compound, symmetry, functional, result, measured
Ag2ZnSiTeSe3, Cm, r²SCAN, density ρ 5.49 g/cm3; energy relative to competing phases 80 meV atom⁻¹; E_coh per atom 3.08 eV atom⁻¹, -
Cs2TeO3, P321, r2SCAN+rVV10, density ρ 4.76 g/cm3; energy relative to competing phases -113 meV atom⁻¹; E_coh per atom 3.77 eV atom⁻¹, -
Ti2WIn, Fm-3m, r²SCAN, density ρ 9.58 g/cm3; energy relative to competing phases 107 meV atom⁻¹; E_coh per atom 5.05 eV atom⁻¹; density of states at the Fermi level 0.71 per eV per atom, -
LiCaBi, Pnma, optB86b-vdW, density ρ 5.56 g/cm3; energy relative to competing phases -84 meV atom⁻¹, -
zinc silicate-II, -, r2SCAN+rVV10, density ρ 4.71 g/cm3; energy relative to competing phases -19 meV atom⁻¹; E_coh per atom 5.08 eV atom⁻¹, "Zn2SiO4 (willemite, R-3): density = 4 g/cm³ (specific gravity)"
Cu5SnO4(BO3)2, P2_1/c, r2SCAN+U, density ρ 5.55 g/cm3; energy relative to competing phases 22 meV atom⁻¹, -
Y2GeP, Cmcm, r²SCAN, density ρ 5.09 g/cm3; energy relative to competing phases 9 meV atom⁻¹; E_coh per atom 5.30 eV atom⁻¹; density of states at the Fermi level 0.32 per eV per atom, -
Sc4RhIn, F-43m, PBEsol, density ρ 5.23 g/cm3; energy relative to competing phases 19 meV atom⁻¹; density of states at the Fermi level 0.88 per eV per atom, -
ZrNi2Zn3, P6/mmm, r2SCAN+rVV10, density ρ 8.10 g/cm3; energy relative to competing phases -15 meV atom⁻¹; E_coh per atom 3.83 eV atom⁻¹; density of states at the Fermi level 0.72 per eV per atom, -
LaRhSi, P2_13, r2SCAN+rVV10, density ρ 6.93 g/cm3; energy relative to competing phases -25 meV atom⁻¹; E_coh per atom 6.00 eV atom⁻¹; density of states at the Fermi level 0.30 per eV per atom, -
Ruddlesden–Popper K2La2Ti3O10, -, r²SCAN, density ρ 4.89 g/cm3; energy relative to competing phases -5 meV atom⁻¹; E_coh per atom 6.38 eV atom⁻¹, -
molybdenum trifluoride, R-3c, r2SCAN+U, density ρ 4.48 g/cm3; energy relative to competing phases -287 meV atom⁻¹, "density = 4.64 g/cm³ (VF3 type, rhombohedral, powder, directly observed density, not X-ray)"